{"compound": "ZrRu2Sn", "space_group": "Fm-3m", "method": "HSE06", "remark": "doubtful", "theoretical band gap [eV]": 0.49}